Calculations on a neutral molybdenum-site vacancy (site 3 of 3) in Mo5V3N8 (space group P-3m1, no. 164) (32-atom cell, from the pure elements) with PBEsol yield a defect formation energy of 1.8 eV.
With PBEsol, we obtain for a neutral Ti vacancy (site 2 of 5) in Ti5V3C4 (space group Cm) (36-atom cell, from the pure elements) a defect formation energy of 5.1 eV.
Calculations on neutral yttrium on the magnesium site in PtY3Mg3Si2 (space group P-62m, no. 189) (27-atom cell, from the pure elements) with HSE06 (remark: doubtful: it includes the strain energy of another functional's geometry) yield a defect formation energy of 0.4 eV.
With optPBE-vdW, we obtain for a neutral phosphorus-site vacancy (site 6 of 6) in Ga2B5P6Sb (space group R3m, no. 160) (42-atom cell, from the pure elements) (remark: doubtful: it includes the strain energy of another functional's geometry) a defect formation energy of 0.9 eV.
Calculations on neutral hydrogen in an interstitial position in InCd2SbO6 (space group R3, no. 146) (30-atom cell, from the pure elements) with PBEsol yield a defect formation energy of 0.2 eV.
With HSE06+D3(BJ), we obtain for a neutral sulfur-site vacancy (site 6 of 9) in Sn4TiS9Se (space group P1, no. 1) (30-atom cell, from the pure elements) (remark: doubtful: it includes the strain energy of another functional's geometry) a defect formation energy of 2.1 eV.
Calculations on neutral gold on the platinum site (site 2 of 2) in Zn10AuPt4 (space group C2/m, no. 12) (45-atom cell, from the pure elements) with SG4 (remark: doubtful: it includes the strain energy of another functional's geometry) yield a defect formation energy of 0.5 eV.
With r2SCAN+SOC, we obtain for a neutral strontium-site vacancy (next to 1 Au, 8 Sn and 5 Sr) in Sn5Au2Sr5 (space group C2/m, no. 12) (36-atom cell, from the pure elements) a defect formation energy of 2.3 eV.
With HSE06, we obtain for a neutral cadmium-site vacancy (site 4 of 6) in Cd3SeTe2 (space group Cm, no. 8) (36-atom cell, from the pure elements) (remark: doubtful: it includes the strain energy of another functional's geometry) a defect formation energy of 3.8 eV.
With r2SCAN, we obtain for a neutral native fluorine interstitial in AlHgCsF6 (space group P312, no. 149) (27-atom cell, from the pure elements) a defect formation energy of 0.2 eV.
With r2SCAN, we obtain for a neutral Fe-on-Ti antisite in TiFe2Co5 (space group I4/mmm) (32-atom cell, from the pure elements) (remark: doubtful) a defect formation energy of 0.2 eV.
With r2SCAN, we obtain for a neutral Al-on-Co antisite in TaCoAl2 (space group P4/mmm) (32-atom cell, from the pure elements) a defect formation energy of 1.5 eV.
Calculations on a neutral Ti vacancy (site 2 of 2) in Ti3VC3 (space group Cmcm) (28-atom cell, from the pure elements) with PBEsol yield a defect formation energy of 7.2 eV.
Calculations on a neutral Se vacancy (next to 3 Mo) in NbMo3S4Se4 (space group P-6m2) (36-atom cell, from the pure elements) with r2SCAN+D3(BJ) yield a defect formation energy of 3.2 eV.
Calculations on a neutral gallium-site vacancy (site 3 of 3) in Ga2Co3Mn (space group P-3m1, no. 164) (36-atom cell, from the pure elements) with PET-OMat-S (machine-learned potential) yield a defect formation energy of 2.9 eV.
With HSE06+D3(BJ), we obtain for a neutral hafnium-site vacancy (site 1 of 3) in Hf3S4Te2 (space group P3m1, no. 156) (36-atom cell, from the pure elements) (remark: doubtful: it includes the strain energy of another functional's geometry) a defect formation energy of 5.3 eV.
Calculations on a neutral lanthanum-site vacancy in La4Ca2As3N2 (space group I4/mmm, no. 139) (33-atom cell, from the pure elements) with r2SCAN+D3(BJ)+SOC (remark: doubtful: it includes the strain energy of another functional's geometry) yield a defect formation energy of 2.2 eV.
Calculations on a neutral O vacancy (3-fold site) in Zr3PbO8 (space group I-42m) (24-atom cell, from the pure elements) with HSE06 yield a defect formation energy of 2.1 eV.
Calculations on a neutral cerium-site vacancy in NiCeAs (space group P-6m2, no. 187) (24-atom cell, from the pure elements) with PBEsol yield a defect formation energy of 3.7 eV.
Calculations on a neutral O interstitial in BaSr2Zn (space group C2/m) (32-atom cell, from the pure elements) with r2SCAN yield a defect formation energy of -5.4 eV.
Calculations on a neutral native barium interstitial in SnBa5S6 (space group C2/m, no. 12) (36-atom cell, from the pure elements) with SCAN+rVV10 (remark: doubtful: it includes the strain energy of another functional's geometry) yield a defect formation energy of -0.7 eV.
Calculations on a neutral gold-site vacancy (13-fold site) in Au3Ni (space group P4/mmm, no. 123) (32-atom cell, Au-rich) with HSE06 (remark: doubtful: it includes the strain energy of another functional's geometry) yield a defect formation energy of 1.3 eV.
Calculations on a neutral iodine-site vacancy in LaK2O6I (space group Fm-3m, no. 225) (40-atom cell, from the pure elements) with r2SCAN+rVV10 (remark: doubtful: it includes the strain energy of another functional's geometry) yield a defect formation energy of 14.0 eV.
Calculations on a neutral ruthenium-site vacancy in Fe2RuZr3 (space group P4/mmm, no. 123) (24-atom cell, from the pure elements) with PBEsol yield a defect formation energy of 2.1 eV.